First-principles data

Crystal, System, Functional, Remark, Barrier height ΔE‡ referenced to the adsorbed reactant state [eV], ΔE‡ relative to separated reactants [eV], Reverse activation energy relative to the adsorbed products [eV], Overall ΔE‡ including the desorption step (greatest rise from any state to any that follows it) [eV]
α-cristobalite SiO2(101) with 4.9 single silanols per nm², "reaction O-Zr(NEtMe)3* + H2 → O-ZrH(NEtMe)2* + HNEtMe (co-reactant's ligand exchange; following O-H* + Zr(NEtMe)4 → O-Zr(NEtMe)3* + HNEtMe; the grafted Zr is bonded to one O and one OH of the surface), 1.63 nm² cell", HSE06-D3(BJ)//r2SCAN+rVV10, r2SCAN+rVV10 missed its lab check on barriers; a barrierless path may exist, 1.01, 0.91, 0.68, 1.29